First-principles data

Crystal; Space group; Method; Result
Pr4NS3Cl3; P63mc; r2SCAN meta-GGA; "S NQCC (absolute value) 2.67 MHz; highest NQR transition frequency for S 1.51 MHz; EFG tensor eigenvalue V_zz for Cl -2.19 ×10²¹ V/m²; asymmetry parameter of the electric field gradient at Cl 0.14; Cl NQCC (absolute value) 4.33 MHz; highest NQR transition frequency for Cl 2.17 MHz"
RuMoCaP2; I-4m2; r2SCAN meta-GGA; "average Ca Bader charge 1.40 e; average Mo Bader charge 0.52 e; average Ru Bader charge -0.36 e; average P Bader charge -0.78 e"
NaMnS2O8; C2/m; r²SCAN+U; "hole effective mass along a direction 8° from [10−1] 5.4 m_e; m_h* along b 13 m_e; hole effective mass along a direction 3° from [101] 22 m_e"
In3AuCa; I4mm; r2SCAN meta-GGA; "average Bader volume of Ca 16.0 Å^3; average Bader volume of Au 30.6 Å^3; average Bader volume of In 26.5 Å^3"